Calculated properties

At the transition-state theory on optB88-vdW//r²SCAN+rVV10 level, the reaction Hf(NMe2)4 → Hf(NMe2)3* + NMe2* (Hf(NMe2)4 = tetrakis(dimethylamido)hafnium) at a full inhibitor layer of 1-hexyne (bound by BuCCH → C6H9* + ½ H2; 6.3 per nm²), less one molecule per cell, on clean (0001) facet of Ru (1.57 nm² cell, gas at 10 Pa) (remark: not checked against measurements; from a constrained structure, not a true saddle; the final products' energy is unknown; with estimated vibrations) shows a log10 of the net rate per site in s⁻¹ at 150 °C, ignoring competing reactions of -66.5, a log10 of the net rate per site in s⁻¹ at 250 °C, ignoring competing reactions of -55.1 and a log10 of the net rate per site in s⁻¹ at 350 °C, ignoring competing reactions of -47.3. At the r²SCAN with half a core hole level, the O atom (of those within 4 Å) whose 1s level changes most at an O vacancy (charge +2) in amorphous InGaZnO4 (remark: such values missed their lab check; a learned potential made the glass; some sites include a lasting rearrangement of the glass) shows a center of gravity of the O K-edge absorption from 528 to 548 eV (mean of the 9 sites coordinated to 1 In, 1 Ga and 2 Zn, with 1 eV broadening, energy scale calibrated to the measured ZnO peak) of 538.64 eV, a site-averaged O K-edge NEXAFS centroid for the 3 atoms with a first coordination shell of 1 In and 2 Zn (528–548 eV window, 1 eV broadening, calibrated to the experimental peak position of ZnO) of 538.64 eV, a shift in the O K-edge absorption threshold from that of the same atom with no defect, average of 64 sites of -0.09 eV, an O K-edge absorption onset shift relative to the same atom without the defect, minimum over 64 sites of -1.15 eV, a maximum signed shift among 64 sites of the O K-edge NEXAFS onset from that of the same atom in the defect-free cell of 0.95 eV and an O K-edge onset shift std. dev. (1σ, 64 sites) of 0.38 eV. According to RPBE, a single Ru atom adsorbed on a pseudomorphic Ag bilayer on Mo(110) (remark: the same calculation in r2SCAN+rVV10 missed its lab check on metal adatoms; the added element's arrangement is assumed) has an adatom adsorption energy, E_ads = E(slab+atom) − E(slab) − E(atom) of -2.331 eV. According to LAK ΔSCF on r²SCAN geometries, a Zn atom (neighbours O at 2.02, 2.02, 2.08, 2.13 and 2.37 Å; nearest metal Ga at 2.81 Å) in a-In–Ga–Zn–O with cation ratio In:Ga:Zn = 1:3:2 (defect-free, quenched sample 5) (remark: not checked against measurements; a learned potential made the glass) has a Zn 2p XPS binding energy shift vs. the mean over Zn atoms in the defect-free film of 0.36 eV.